Formula & Space group & Functional & Result \\
\hline
KNaFeAlO4 & P41 & r²SCAN+U & ΔEf -2.3 eV atom⁻¹ \\
SrN6 (001)/SiGe (110) & - & r²SCAN+rVV10 with HSE06 band edges & VBM of SrN6 relative to SiGe -2.72 eV; CBM of SrN6 relative to SiGe 1.19 eV \\
La2NBr & #166 & r²SCAN+rVV10 & ΔEf -1.7 eV atom⁻¹ \\
Ti3Hg3B4 & #164 & r2SCAN & crystal density 9.93 g/cm3; energy relative to competing phases 31 meV atom⁻¹; cohesive energy per atom 4.68 eV atom⁻¹; total DOS at the Fermi energy 0.27 per eV per atom \\